DFT results

At the r2SCAN level, the 96 O atoms in amorphous InGaZnO4 of low density (5.24 g/cm³) (defect-free, quenched sample 8) (remark: such values missed their lab check; a learned potential made the glass) shows a mean absolute C_Q(¹⁷O) (all sites) of 4.10 MHz, a mean absolute ¹⁷O C_Q of the 68 OM3 sites (M = metal) of 4.86 MHz and a mean absolute ¹⁷O C_Q of the 28 OM4 sites (M = metal) of 2.25 MHz.